DFT results

Li2Hf2O5 (P4/mmm)
functional: DFT (LDA)
remark: without LO-TO splitting
highest phonon wavenumber at q = 0 (without LO–TO splitting): 869 cm-1

monoclinic Pb3Ge (C2/m)
functional: DFT (LDA)
remark: without LO-TO splitting
highest phonon wavenumber at q = 0 (without LO–TO splitting): 113 cm-1

hexagonal InTeCl (P63mc)
functional: PET-MAD-S 1.6+D3(BJ) (machine-learned potential)
remark: without LO-TO splitting
highest phonon wavenumber at q = 0 (without LO–TO splitting): 218 cm-1

sinoite (Si2N2O), (010) biaxial strain, ε = -1%
functional: DFT-PBEsol
remark: without LO-TO splitting
highest phonon wavenumber at q = 0 (without LO–TO splitting): 1066 cm-1

orthorhombic PbSi3C4 (Pmm2)
functional: PET-MAD-S 1.6 (machine-learned potential)
remark: without LO-TO splitting
highest phonon wavenumber at q = 0 (without LO–TO splitting): 853 cm-1

tetragonal Rb2KNbO8 (I-42m)
functional: MACE-MPA-0 (machine-learned potential)
remark: without LO-TO splitting
highest phonon wavenumber at q = 0 (without LO–TO splitting): 839 cm-1

hexagonal SiSn (P63mc), under uniaxial strain of +1% in the [1-100] direction
functional: GFN1-xTB (tight binding)
remark: without LO-TO splitting
highest phonon wavenumber at q = 0 (without LO–TO splitting): 360 cm-1

cubic AuLi (Pm-3m), at the lattice parameters of PdLi
functional: DFT-PBEsol
remark: without LO-TO splitting
highest phonon wavenumber at q = 0 (without LO–TO splitting): 439 cm-1